Crystal; Space group; System; Method; Remark; Result
4H-copper; -; (0001) facet, 6.2 Å thick film; PBE; doubtful; electronic density of states near the Fermi level (within about 0.2 eV) 0.352 states/eV per atom
rhombohedral LaY4N5; R-3m, rhombohedral; (11-20) facet, 5.3 Å thick film; PBE; -; electron work function 2.75 eV
trigonal Hf3Ti2Se6Te4; P3m1, trigonal; neutral V_Hf center (site 3 of 3), supercell of 45 atoms; PBE+D3(BJ); -; electronic density of states near the Fermi level (within about 0.4 eV) 0.307 states/eV per atom
trigonal InGaSSe; P3m1, trigonal; -; LDA; -; computed direct band gap 0.468 eV